crystal & case & theory & remark & result \\
\hline
pristine (-111) facet of m-HfO$_2$ & N atom (in C2H6N; bonded to 2 C, and to Hf of the surface) of the adsorbed product of the step Zr(NMe2)4 → Zr(NMe2)3* + NMe2*, surface coverage 0.76 nm⁻² & HSE06 ΔSCF on r2SCAN+rVV10 geometries & its lab check passed, but had no case like this; the product may have lower forms & N 1s core-level binding energy (CLBE, from the surface's pre-adsorption vacuum level, aligned to one measured peak) 402.08 eV \\
clean Pd(111) & N atom (in NH2; bonded to 2 H, and to 2 Pd of the surface; one of 2 alike) of the adsorbed product of the step N2H4 → NH2* + NH2* (N2H4 dissociates at its N-N bond), surface coverage 0.95 nm⁻² & RPBE ΔSCF on r2SCAN+rVV10 geometries & the product may have lower forms & BE(N 1s) relative to the Fermi edge with single-line experimental calibration 397.84 eV \\
clean Ge(100)-p(2×2) surface with asymmetric dimers & N atom (in C2H6N; bonded to 2 C, and to Ge of the surface) of the adsorbed product of the step Sn(NMe2)4 → Sn(NMe2)3* + NMe2*, surface coverage 0.78 nm⁻² & HSE06 ΔSCF on r2SCAN+rVV10 geometries & its lab check passed, but had no case like this; the product may have lower forms & N 1s core-level binding energy (CLBE, from the surface's pre-adsorption vacuum level, aligned to one measured peak) 402.63 eV \\
amorphous In$_3$GaZn$_2$O$_8$ capped with amorphous HfO$_2$ & added N atom (bonded to 1 O at 1.52 Å, 1 Zn at 2.01 Å and 2 Hf at 2.12 to 2.14 Å; 0.2 Å into the amorphous HfO2 from the interface) at an O vacancy with added NH (charge +2; 0.4 Å into the amorphous In3GaZn2O8 from the interface) in a stack & r2SCAN ΔSCF on HSE06 geometries & atoms' shifts narrowly missed their lab check; one small model of the interface; includes a wider rearrangement of the stack; the passivant doesn't stay bonded at the defect; a lower structure may be missing & core-level N 1s binding energy (on a scale that puts the mean O 1s line of the amorphous HfO2 at 531 eV, calibrated to one measured line of each element) 399.14 eV \\
symmetrically dimerized bare diamond(100)(2×1) surface & N atom (in C8H23HfN4; bonded to 2 C and Hf, and to C of the surface) of reacted Hf(NMe2)4 (split into C8H23HfN4 (on C) and H (on C)), surface coverage 0.99 nm⁻² & HSE06 ΔSCF on r2SCAN+rVV10 geometries & its lab check passed, but had no case like this; other products may be lower & N 1s core-level binding energy (CLBE, from the surface's pre-adsorption vacuum level, aligned to one measured peak) 404.89 eV \\
silanol-terminated SiO$_2$ (α-cristobalite, (101) face) with 4.9 single ≡Si–OH sites per nm² & N atom (in C4H12N2P; bonded to 2 C and P; one of 2 alike) of the adsorbed product of the step O-H* + P(NMe2)3 → O-P(NMe2)2* + HNMe2, surface coverage 0.61 nm⁻² & PBEsol ΔSCF on r2SCAN+rVV10 geometries & its lab check passed, but had no case like this; the product may have lower forms & N 1s core-level binding energy (CLBE, from the surface's pre-adsorption vacuum level, aligned to one measured peak) 404.81 eV \\
O-covered Ir(111) (0.25 ML, fcc sites, 2×2) & N atom (in C4H12N2Si; bonded to 2 C and Si, and to Ir of the surface) of reacted SiH2(NMe2)2 (split into C4H12N2Si (on Ir and O), H (on O) and H (on Ir)), surface coverage 0.98 nm⁻² & r2SCAN ΔSCF on r2SCAN+rVV10 geometries & its lab check passed, but had no case like this; other products may be lower & BE(N 1s) relative to the Fermi edge with single-line experimental calibration 398.80 eV \\
(111) surface of TiN with a full NH overlayer where the next nitrogen layer would lie & N atom (in C4H12NSi; bonded to 2 C and Si) of the adsorbed product of the step N-H* + SiH2(NEt2)2 → N-SiH2(NEt2)* + HNEt2, surface coverage 1.08 nm⁻² & r2SCAN ΔSCF on r2SCAN+rVV10 geometries & its lab check passed, but had no case like this; an idealized termination; the product may have lower forms; the hole is probably overscreened in this small cell & BE(N 1s) relative to the Fermi edge with single-line experimental calibration 399.39 eV; N 1s binding energy shift relative to the substrate peak 2.17 eV; final-state term of ΔE$_B$(N 1s) relative to the substrate peak 2.15 eV \\
OH-covered β-Ga$_2$O$_3$(010) (terminal hydroxyl density 5.8 nm⁻², bridging hydroxyl density 5.8 nm⁻²) & N atom (in H3N2; bonded to H and N, and to Ga of the surface; accepting an H bond from O) of the adsorbed product of the step OH* + N2H4 → NHNH2* + H2O, surface coverage 0.73 nm⁻² & HSE06 ΔSCF on r2SCAN+rVV10 geometries & its lab check passed, but had no case like this; the product may have lower forms & N 1s core-level binding energy (CLBE, from the surface's pre-adsorption vacuum level, aligned to one measured peak) 403.72 eV \\
β-Si$_3$N$_4$ (0001) surface without adsorbates & N atom (bonded to 2 C and Zr, and to Si of the surface; one of 3 alike) of intact adsorbed ZrCp(NMe2)3, surface coverage 0.67 nm⁻² & r2SCAN ΔSCF on r2SCAN+rVV10 geometries & its lab check passed, but had no case like this; the surface is metastable, as it has a lower form; partly dissociated, with a bond stretched by over 18% & N 1s core-level binding energy (CLBE, from the surface's pre-adsorption vacuum level, aligned to one measured peak) 404.63 eV; N 1s binding energy shift relative to the substrate peak 1.99 eV; initial-state contribution to the N 1s core-level shift relative to the substrate peak 1.82 eV; final-state term of ΔE$_B$(N 1s) relative to the substrate peak 0.17 eV \\
pristine AlN(10-10) & surface N atom (bonded to 3 Al, and to Si of the adsorbate; 0.1 Å above the adsorbate-free surface's top heavy atom) beside reacted SiH3(NiPr2) (split into C6H16NSi (on Al and N) and H (on Al)), surface coverage 1.08 nm⁻² & HSE06 ΔSCF on r2SCAN+rVV10 geometries & its lab check passed, but had no case like this; other products may be lower & N 1s core-level binding energy (CLBE, from the surface's pre-adsorption vacuum level, aligned to one measured peak) 402.18 eV; N 1s binding energy shift relative to the substrate peak 1.06 eV \\
clean Ru(0001) & N atom (bonded to 2 C and W, and to Ru of the surface) of intact adsorbed W(NtBu)2(NMe2)2, surface coverage 0.63 nm⁻² & PBEsol ΔSCF on r2SCAN+rVV10 geometries & its lab check passed, but had no case like this; partly dissociated, with a bond stretched by over 18%; at best metastable, as a reacted form is lower & BE(N 1s) relative to the Fermi edge with single-line experimental calibration 398.25 eV \\
adsorbate-free cubic-phase TaN(100) with structural distortion & surface N atom (bonded to 5 Ta, and to Hf of the adsorbate; 0.5 Å below the adsorbate-free surface's top heavy atom) beside intact adsorbed HfI4, surface coverage 0.65 nm⁻² & RPBE ΔSCF on r2SCAN+rVV10 geometries & its lab check passed, but had no case like this; the thin slab distorts; the surface is metastable, as it has a lower form; the slab is probably too thin, so it may be 0.4 eV off & BE(N 1s) relative to the Fermi edge with single-line experimental calibration 398.25 eV; N 1s binding energy shift relative to the substrate peak -0.20 eV \\
hydroxylated hexagonal (wurtzite) ZnO(10-10) with terminal OH at 3.0, bridging OH at 3.0 and H$_2$O at 3.0 per nm² & N atom (in C8H24N4Ta; bonded to 2 C and Ta; one of 4 alike) of the adsorbed product of the step O-H* + Ta(NMe2)5 → O-Ta(NMe2)4* + HNMe2, surface coverage 0.75 nm⁻² & r2SCAN ΔSCF on r2SCAN+rVV10 geometries & its lab check passed, but had no case like this; the product may have lower forms & N 1s core-level binding energy (CLBE, from the surface's pre-adsorption vacuum level, aligned to one measured peak) 402.20 eV \\
fluorine-passivated Si(100)-2×1 surface with a single F on every dimer atom & N atom (in H8NSi3; bonded to 3 Si) of reacted trisilylamine (split into FH8NSi3 (with F from the slab, with no bond to the surface) and H (on Si)), surface coverage 0.85 nm⁻² & PBEsol ΔSCF on r2SCAN+rVV10 geometries & its lab check passed, but had no case like this; other products may be lower & N 1s core-level binding energy (CLBE, from the surface's pre-adsorption vacuum level, aligned to one measured peak) 403.78 eV \\
clean rutile TiO$_2$(110) & N atom (in NH2; bonded to 2 H, and to Ti of the surface; accepting an H bond from O) of the adsorbed product of the step NH3 → NH2* + H* (NH3 dissociates at a bond to H), surface coverage 0.87 nm⁻² & r2SCAN ΔSCF on r2SCAN+rVV10 geometries & the product may have lower forms & N 1s core-level binding energy (CLBE, from the surface's pre-adsorption vacuum level, aligned to one measured peak) 403.52 eV \\